compound; space group; functional; remark; energy of mixing from Cs2RuBr6 and Cs2RuCl6 in the Fm-3m structure [meV/atom]
Cs₂RuBrCl₅; I4mm; DFT-LDA; doubtful: it includes the strain energy of another functional's geometry; 4.463